Calculated properties

## B–F bond cleavage in adsorbed BF on Mo(110), leaving B* and F*
r²SCAN+rVV10//rev-vdW-DF2 results
remark: the same calculation in rev-vdW-DF2 missed its lab check
activation barrier from the adsorbed reactant: 1.48 eV

## SiHI3* → SiHI2* + I* on the Si-terminated TaSi2(10-12) surface
RPBE//rev-vdW-DF2 results
remark: the reactant is unbound in this method, so this means little
activation barrier from the adsorbed reactant: 0.25 eV

## elementary step H2O* → OH* + H* on F-covered Ir(111) with 13.6 preadsorbed F atoms per nm², lateral cell area: 1.03 nm²
rev-vdW-DF2 results
remark: this method missed its lab check on clean surfaces' barriers
activation barrier from the adsorbed reactant: 1.91 eV
reverse activation barrier from the separately adsorbed products: 0.60 eV
energy of the transition state less that on the clean surface, both relative to the gas: -0.34 eV

## MoNI2* → MoI2* + N* on the Mo/N-terminated β-Mo2N(001) surface
optB88-vdW//rev-vdW-DF2 results
remark: the same calculation in rev-vdW-DF2 missed its lab check; only an estimate, as no saddle converged
activation barrier from the adsorbed reactant: 1.14 eV

## reaction Al(N(CH3)2)2(Me-amd)* → Al(N(CH3)2)(Me-amd)* + N(CH3)2* on Al-terminated θ-CuAl2(001), Me-amd: N,N'-dimethylacetamidinate
RPBE//rev-vdW-DF2 results
activation barrier from the adsorbed reactant: 0.62 eV
energy of the transition state relative to the gas-phase reactant: 0.55 eV

## dissociation of adsorbed CHNH into adsorbed CNH and H on the Al/Co-terminated CoAl(110) surface
RPBE//rev-vdW-DF2 results
activation barrier from the adsorbed reactant: 1.04 eV

## dissociation of adsorbed AlCl into adsorbed Al and Cl on the Al-terminated RuAl(100) surface
rev-vdW-DF2 results
remark: this method missed its lab check
activation barrier from the adsorbed reactant: 0.23 eV
energy of the transition state relative to the gas-phase reactant: -1.23 eV

## reaction NbH2Cp2* → NbHCp2* + H* on Si-terminated NbSi2(10-12)
optB88-vdW//rev-vdW-DF2 results
remark: the same calculation in rev-vdW-DF2 missed its lab check
activation barrier from the adsorbed reactant: 0.49 eV

## H-transfer step from adsorbed CH3C(CH3)OH to the Ru(0001) surface, CH3C(CH3)OH* → CH3C(CH3)O* + H*
RPBE//rev-vdW-DF2 results
activation barrier from the adsorbed reactant: 0.79 eV

## reaction Ni(acac)2* → Ni(acac)* + acac* on Ni/Si-terminated NiSi(111) precovered with 1.3 acac per nm², 1.54 nm² cell, acac: acetylacetonate
optB88-vdW//rev-vdW-DF2 results
remark: the same calculation in rev-vdW-DF2 missed its lab check on clean surfaces' barriers; the saddle has no imaginary mode on a rigid slab; DFT didn't follow the whole path
activation barrier from the adsorbed reactant: 0.19 eV
energy of the transition state relative to the gas-phase reactant: -1.95 eV

## reaction NiCp(NO)* → Ni(Cp)* + NO* on Al/Ni-terminated NiAl(110)
optB88-vdW//rev-vdW-DF2 results
remark: the same calculation in rev-vdW-DF2 missed its lab check
activation barrier from the adsorbed reactant: 0.61 eV
energy of the transition state relative to the gas-phase reactant: -1.62 eV

## H-transfer step from adsorbed CH3NHCH2CH to the Ni(111) surface, CH3NHCH2CH* → CH3NHCH2C* + H*
r²SCAN+rVV10//rev-vdW-DF2 results
remark: the same calculation in rev-vdW-DF2 missed its lab check
activation barrier from the adsorbed reactant: 0.50 eV